Calculated properties

formula & system & method & remark & low-frequency dielectric constant for E ⊥ c, clamped cell & static dielectric constant along c at fixed strain \\
\hline
wurtzite AlN with 8.33% B on the cation sublattice & (0001) film at -3% biaxial strain, one quasi-random Al44B4N48 cell & r2SCAN meta-GGA & not checked against measurements & 7.63 & 9.40 \\
wurtzite AlN with 41.7% Sc on the cation sublattice & stress-free, one quasi-random Al28Sc20N48 cell & DFT (PBEsol) & - & 10.35 & 15.42 \\
Be/Sn co-substituted wurtzite AlN with cation-site fractions of 4.17% Be and 4.17% Sn & stress-free, one quasi-random Al44Be2Sn2N48 cell & HSE06 hybrid DFT & - & 8.07 & 9.48 \\
wurtzite GaN with Zn on 4.17% of the cation sites and Nb on 2.08% of the cation sites & stress-free, one quasi-random Ga45Zn2NbN48 cell & DFT (PBEsol) & not checked against measurements & 10.58 & 11.90 \\